Within r2SCAN meta-GGA, Zr₈ON₂ (C2/m, No. 12) is found to have an unscreened Drude plasma energy of 2.46 eV, a lowest principal unscreened plasma frequency of 2.30 eV, a ħω of the lowest plasmon of 16.50 eV, a solar-weighted absorptance of an optically thick sample of 46 %, a luminous transmittance of a 10 nm thick film of 24 % and a bandwidth of hyperbolic dispersion of 0.00 eV.
RuZnBa₂O₆ (Fm3̄m, No. 225) was studied in r2SCAN meta-GGA, where its unscreened Drude plasma energy equals 1.31 eV, its ħω of the lowest plasmon equals 0.65 eV, its width of the transparency window above the plasmon equals 0.88 eV, its solar-weighted absorptance of an optically thick sample equals 75 %, its luminous transmittance of a 10 nm thick film equals 57 % and its mean ε2 over 800–2500 nm (interband only, no Drude term) equals 0.60.
SnIn₂Rh₂ (P4/mbm, No. 127) was studied in r2SCAN meta-GGA, where its unscreened Drude plasma energy equals 4.71 eV, its lowest principal unscreened plasma frequency equals 4.56 eV, its ħω of the lowest plasmon equals 13.14 eV, its −ε1/ε2 at 633 nm equals 0.10, its solar-weighted absorptance of an optically thick sample equals 44 % and its luminous transmittance of a 10 nm thick film equals 29 %.
Within r²SCAN+rVV10, BiAu₂Te (R3̄m, No. 166) is found to have an unscreened Drude plasma energy of 7.49 eV, a lowest principal unscreened plasma frequency of 7.43 eV, a ħω of the lowest plasmon of 7.36 eV, a −ε1/ε2 at 633 nm of 0.97, a solar-weighted absorptance of an optically thick sample of 21 % and a luminous transmittance of a 10 nm thick film of 18 %.
Within r2SCAN meta-GGA, LaPt2CuGa (I-4m2) is found to have an unscreened Drude plasma energy of 5.10 eV, a lowest principal unscreened plasma frequency of 4.14 eV, a ħω of the lowest plasmon of 13.03 eV, a −ε1/ε2 at 633 nm of 0.05, a solar-weighted absorptance of an optically thick sample of 39 % and a luminous transmittance of a 10 nm thick film of 29 %.
MgSm₂Ge₂ (P4/mbm, No. 127) was studied in r2SCAN meta-GGA, where its unscreened Drude plasma energy equals 2.56 eV, its lowest principal unscreened plasma frequency equals 2.25 eV, its ħω of the lowest plasmon equals 14.35 eV, its solar-weighted absorptance of an optically thick sample equals 54 %, its luminous transmittance of a 10 nm thick film equals 24 % and its bandwidth of hyperbolic dispersion equals 0.00 eV.
SnGaMg₁₄ (P4/mmm, No. 123) was studied in r2SCAN meta-GGA, where its unscreened Drude plasma energy equals 6.72 eV, its lowest principal unscreened plasma frequency equals 6.63 eV, its ħω of the lowest plasmon equals 11.59 eV, its −ε1/ε2 at 633 nm equals 1.9, its solar-weighted absorptance of an optically thick sample equals 14 % and its luminous transmittance of a 10 nm thick film equals 20 %.
Within r2SCAN meta-GGA, FeSr₂O₃S (P4/nmm, No. 129) is found to have an unscreened Drude plasma energy of 2.25 eV, a lowest principal unscreened plasma frequency of 0.47 eV, a ħω of the lowest plasmon of 11.88 eV, a solar-weighted absorptance of an optically thick sample of 72 %, a luminous transmittance of a 10 nm thick film of 59 % and a bandwidth of hyperbolic dispersion of 0.14 eV.
Within r2SCAN meta-GGA, Sc₅CO₅ (C2/m, No. 12) is found to have an unscreened Drude plasma energy of 3.34 eV, a lowest principal unscreened plasma frequency of 2.78 eV, a ħω of the lowest plasmon of 1.62 eV, a width of the transparency window above the plasmon of 0.81 eV, a solar-weighted absorptance of an optically thick sample of 66 % and a luminous transmittance of a 10 nm thick film of 87 %.
CaScSn6 (P4/mmm) was studied in r2SCAN meta-GGA, where its unscreened Drude plasma energy equals 5.68 eV, its lowest principal unscreened plasma frequency equals 5.52 eV, its ħω of the lowest plasmon equals 13.57 eV, its −ε1/ε2 at 633 nm equals 0.84, its solar-weighted absorptance of an optically thick sample equals 23 % and its luminous transmittance of a 10 nm thick film equals 15 %.
Within r2SCAN meta-GGA, Al₂Ba₃ (Cmmm, No. 65) is found to have an unscreened Drude plasma energy of 2.27 eV, a lowest principal unscreened plasma frequency of 1.89 eV, a ħω of the lowest plasmon of 8.51 eV, a −ε1/ε2 at 633 nm of 0.22, a solar-weighted absorptance of an optically thick sample of 49 % and a luminous transmittance of a 10 nm thick film of 41 %.
Within r2SCAN meta-GGA, W₄GaS₈ (F4̄3m, No. 216) is found to have an unscreened Drude plasma energy of 1.02 eV, a ħω of the lowest plasmon of 22.61 eV, a solar-weighted absorptance of an optically thick sample of 68 %, a luminous transmittance of a 10 nm thick film of 48 % and a mean ε2 over 800–2500 nm (interband only, no Drude term) of 1.1.